| formula | symmetry | case | functional | remark | result |
|---|---|---|---|---|---|
| clean Cu(111) surface versus an a-SiO$_{2}$ surface with 4.1 OH groups per nm² | - | initial uptake of tetrakis(ethylmethylamido)hafnium after the inhibitor (dimethylamino)trimethylsilane (100 Pa; a full layer wherever it stays), precursor pressure of 10 Pa | transition-state theory on optB88-vdW//r2SCAN+rVV10 (no better than guessing on published processes) | r2SCAN+rVV10 missed its lab check on sticking probabilities; first steps on ideal surfaces, not a film's selectivity; one patch of a glass that a learned potential made; the slab has a lower form; this approach missed its lab check on selectivity; uptake on Cu(111) may be too high; uptake on SiO2 may be too high | log10 of the uptake rate ratio of Cu(111) to SiO$_{2}$ at 150 °C 22.5; log10 of the uptake rate ratio of Cu(111) to SiO$_{2}$ at 250 °C 20.4 |
| Si(111) covered with hydrogen except at the reacting site | - | band of the bend of SiH bonded to three Si (6 modes per cell) at the reacting site after the step SiH2Cl2(g) → SiHCl2* + H* (at two neighbouring top atoms (bare Si and bare Si)), 1.2 nm² surface cell | DFT (PBEsol) | not checked against measurements; the product may have lower forms | I$_{IR}$ per cell (E ⊥ surface) 0.1 km/mol |
| Ir | Fm-3m | free-standing 1.09 nm thick (110) film, 8 atomic layers, with 9.5 F atoms/nm² adsorbed in an ordered layer on the top face, 300 K, current along [1-10] | RPBE on rescaled r2SCAN geometries | not checked against measurements; functionals differ widely on its moments | ballistic conductance per width G/W at -0.2 eV relative to the Fermi level 17.4 G₀/nm; ballistic conductance per width G/W at -0.1 eV relative to the Fermi level 17.1 G₀/nm; ballistic conductance per width G/W at +0.1 eV relative to the Fermi level 18.8 G₀/nm; ballistic conductance per width G/W at +0.2 eV relative to the Fermi level 19.7 G₀/nm |
| gaseous WF5(SH) | - | name: pentafluoro(sulfanyl)tungsten | ωB97X-D3(BJ) | - | θ$_{max}$(F–W–S) 177 degrees |
| amorphous InGaZnO$_{4}$ quenched at 3 K/ps | - | In atom (bonded to 6 O; 3.91 Å from the defect) at interstitial H (charge +1; as a hydroxyl; nearest metals Zn at 2.4 Å, In at 2.7 Å, Zn at 2.9 Å, Ga at 3.0 Å and Zn at 3.0 Å) | r2SCAN meta-GGA | such values missed their lab check, which had only other elements; a learned potential made the glass; includes a lasting rearrangement of the glass | ¹¹⁵In NQCC (C_Q) -114 MHz; EFG tensor asymmetry 0.38 |
| amorphous phase of In-Ga-Zn-O with 1:3:6 cation stoichiometry | - | Zn atom (bonded to 4 O; to 5 O without the defect; 2.31 Å from the defect) at an O vacancy (charge 0; the missing O was bonded to 2 Ga and 1 Zn; nearest metals Ga at 1.3 Å, Ga at 1.7 Å, Zn at 2.3 Å, Ga at 3.1 Å and Zn at 3.1 Å) | r2SCAN meta-GGA | not checked against measurements; a learned potential made the glass; with the core hole its sign may differ | initial-state contribution to the Zn 1s binding energy shift from the average over Zn atoms in the defect-free film 0.51 eV; initial-state zinc 1s core-electron binding energy minus that of the same atom without the defect 0.41 eV |
| CF4 adsorbed on Si0.5Ge0.5(100)-(2×1), with one H on each dimer atom | - | coverage 0.82 per nm², intact | HSE06-D3//r2SCAN+rVV10 | not checked against measurements; one random arrangement of the alloy | E$_{ad}$ (negative values indicate attraction to the surface) -0.15 eV |
| amorphous phase of In-Ga-Zn-O with 4:2:3 cation stoichiometry | - | H atom (neighbours Zn at 1.70 Å (which has 3 O), Zn at 1.75 Å (3 O), In at 2.39 Å (5 O); nearest O at 2.67 and 2.76 Å) at interstitial H (charge -1; as H on metal; nearest metals Zn at 1.7 Å, Zn at 1.8 Å, In at 2.4 Å, In at 3.2 Å and Ga at 3.2 Å) | HSE06 on r2SCAN geometries | such values missed their lab check, which had only other elements; a learned potential made the glass; usually not the lowest form at this charge; includes a lasting rearrangement of the glass | C_Q(²H) 0.051 MHz; EFG tensor asymmetry 0.64 |
| reaction Rh(C2H4)2Cp(g) + Al(N(CH3)2)3(g) → RhAl(s) + CpH(g) + 2 CH3NCH2(g) + 2 C2H4(g) + HCN(g) + H2(g) + CH4(g) | - | - | optB88-vdW//rev-vdW-DF2 | this method missed its lab check, putting depositions too far uphill | ZPE-uncorrected reaction energy (electronic energies only) 2.66 eV; free energy of reaction, ΔG$_{r}$, at 200 °C and a partial pressure of 1 bar for each gas -2.32 eV; free energy of reaction, ΔG$_{r}$, at 300 °C and a partial pressure of 1 bar for each gas -3.22 eV; free energy of reaction, ΔG$_{r}$, at 400 °C and a partial pressure of 1 bar for each gas -4.12 eV |
| SiO$_{2}$-covered Si(001) | - | O atom (bonded to 2 Si at 1.61 to 1.63 Å with an angle of 137°; 0.3 Å into the Si from the interface) in a stack | HSE06 hybrid DFT | one small model of the interface | O IAO charge (ground state) -0.93 e |
| Mo$_{5}$Si$_{3}$ (pentamolybdenum trisilicide) | No. 140 | Si vacancy defect (VSi), site symmetry m.2m, multiplicity 8 | PBEsol + dilute-defect thermodynamics | the same calculation in r2SCAN missed its lab check on diffusion in compounds | apparent defect formation energy at 300 °C, stoichiometric composition 2.35 eV; E$_{f}$^eff (300 °C, 0.2 at.% excess Mo) 1.52 eV; E$_{f}$^eff (300 °C, 0.2 at.% excess Si) 3.21 eV |
| alpha-Al2O3 | R-3c | interstitial Fe, charge +1, spin 3/2, about Ci symmetry, nucleus: Al with 6 O at 1.84 to 2.03 Å and 1 Fe at 2.19 Å, 2.19 Å from the atom with the most spin, mean of 2 alike | DD-PBE0 on HSE06 geometries | - | ²⁷Al C$_{Q}$ -6.20 MHz; N↑ − N↓ in the atom's Voronoi cell -0.019 electrons |